At the r2SCAN meta-GGA level, the (101) surface of NiGaSn [P4/nmm] (no spin) shows a work function φ of 4.52 eV.
According to r2SCAN+rVV10, AuAl2Te4 [P-3m1, trigonal] has an E_form of -0.29 eV per atom.
According to r2SCAN meta-GGA, Te3SO12 [P-1, triclinic] has an E_form of -0.97 eV per atom.
According to r2SCAN meta-GGA, MnFe2Sn3 [Cmmm] has a modulus of rigidity (G) of 53 GPa and a Young's modulus E of 126 GPa.
According to r2SCAN meta-GGA, Sr8NiFe6RhO24 [Pm-3m, cubic] has a maximum local magnetic moment of 3.09 μB, a saturation magnetization of 0.66 T, an absolute spin polarisation at the Fermi level of 39 % and an energy gain of the FM state over the most stable alternative spin configuration of 18.8 meV per magnetic atom.
According to r2SCAN+U, LiFeB2O5 [P-1, triclinic] has an E_form of -2.34 eV per atom.
At the r2SCAN meta-GGA level, TaW7 [Im-3m] shows a bulk elastic modulus of 309 GPa.
According to r2SCAN+rVV10, CsNaPtTe3 [P21/m, monoclinic] has a cell volume per atom of 37.4 Å^3/atom.
At the r2SCAN meta-GGA level, NbPt2 [Immm, orthorhombic] shows a modulus of rigidity (G) of 114 GPa and a Young's modulus E of 299 GPa.
According to r2SCAN meta-GGA, Si39BC39As [P1, triclinic] has a modulus of rigidity (G) of 199 GPa and a Young's modulus E of 461 GPa.
At the r2SCAN meta-GGA level, Zr3SbO8 [P1, triclinic] shows a net magnetic moment μ of 0.00 μ_B/atom.
According to r2SCAN meta-GGA, Fe5Zn3Sb [I4/m] has a net magnetic moment μ of 1.49 μ_B/atom.
At the r2SCAN meta-GGA level, a (310) slab of ScZr4N4 [I4/m, tetragonal] (remark: on (310), next to Sc and Zr) shows an EFS(H2 dissociation, adjacent fragments, r²SCAN) of -1.26 eV.
At the GGA-PBEsol level, MoPt2-type WPt2 shows a bulk elastic modulus of 325 GPa.
According to HSE06 hybrid DFT, titanite (calcium titanium silicate) [C2/c, monoclinic] has an E_form of -3.18 eV per atom. In the lab, CaTiSiO5 (sphene) shows a formation enthalpy of -2603.3 kJ/mol (298 K).
According to GGA-PBEsol, ZrCd [Cmcm, orthorhombic] has a density ρ of 7.79 g/cm3, an energy relative to competing phases of 68 meV atom⁻¹ and a DOS at the Fermi level of 0.61 per eV per atom.